When a tetragonal UOSe(100) slab (P4/nmm, No. 129) (3.8 Å film) is calculated with PET-OMat-S (machine-learned potential), the surface energy γ is 0.40 J/m2. We ran r2SCAN meta-GGA on ZrNi3Ge2Si2 (Pm) and found that its a is 5.058 Å, its b-axis lattice constant is 3.780 Å and its c lattice constant is 6.122 Å. When a hexagonal MnBa3N3(0001) slab (P6_3/m, No. 176) (10.9 Å film) is calculated with optPBE-vdW, the DOS near EF (about ±0.2 eV) is 0.474 states/eV per atom, the spin polarization ratio near the Fermi energy is 77.56 % and the maximum local spin moment is 1.126 μ_B. We ran HISS on the (001) surface of InBr2 (Pnna) (5.2 Å film) and found that its calculated bandgap energy is 4.33 eV.